At the PBEsol level, BaYB₂O₆ in R-3 (remark: doubtful: the average over energy may be far from the value at the Fermi level itself, and can even change the other way) shows a density of states within about 0.2 eV of the Fermi level of 0.851 states/eV per atom.
According to LDA, ScZr2ZnN in P4/mmm has a density of states within about 0.2 eV of the Fermi level of 0.453 states/eV per atom, a shear modulus (Hill average) of 92.28 GPa, a Young's modulus (Hill average) of 229.5 GPa, an elastic constant C11 of 325.0 GPa, an elastic constant C12 of 81.35 GPa and an elastic constant C13 of 65.17 GPa.
At the WC level, In₂AlGaSe₄ in I-42m shows a density of states within about 0.2 eV of the Fermi level of 0.101 states/eV per atom.
At the optB86b-vdW level, Hf2ZnN in R-3m shows a density of states within about 0.2 eV of the Fermi level of 0.418 states/eV per atom and a mean Fermi velocity of 4.352 10⁵ m/s.